Simulation summary

crystal; space group; method; result
PbVOBr4; C2; r2SCAN+U+rVV10 shifted to the HSE06 gap; "n(589 nm) for E ⊥ bc 2.33; refractive index for 589 nm light polarised parallel to the b-axis 2.42; real part of the refractive index for E ∥ c at 589 nm 2.46"
YZnPS; R-3m; r2SCAN+rVV10 shifted to the HSE06 gap; "index of refraction at 589 nm for light polarized perpendicular to the c-axis 3.22; real part of the refractive index for E ∥ c at 589 nm 3.00"
FrK2PtO2; Pnnm; r2SCAN shifted to the HSE06 gap; "a-axis refractive index at 589 nm 1.95; refractive index for 589 nm light polarised parallel to the b-axis 2.01; real part of the refractive index for E ∥ c at 589 nm 1.88"
Rb3Eu(BO3)2; Pnnm; r2SCAN shifted to the HSE06 gap; "a-axis refractive index at 589 nm 1.73; refractive index for 589 nm light polarised parallel to the b-axis 1.79; real part of the refractive index for E ∥ c at 589 nm 1.96"